[HSE06] B2Nb in P63/mmc, hexagonal: average volume per atom = 9.7 Å^3/atom